According to transition-state theory on ωB97M-V//r2SCAN+rVV10, the reaction O-[C3H9Si]* + MoO2Cl2 → O-MoO2Cl* + [C3H9Si]Cl at a full inhibitor layer of (dimethylamino)trimethylsilane (bound by SiMe3(NMe2) + H* → SiC3H9* + C2H7N; 2.8 per nm²), less one molecule per cell, on a-SiO$_2$ with a surface OH coverage of 4.1 per nm² (1.45 nm² supercell, gas pressure 10 Pa) (remark: not checked against measurements; one patch of a glass that a learned potential made; the slab has a lower form; with estimated vibrations) has a decadic logarithm of the rate coefficient in s⁻¹ for reaction out of the adsorbed state at 400 °C of 2.9.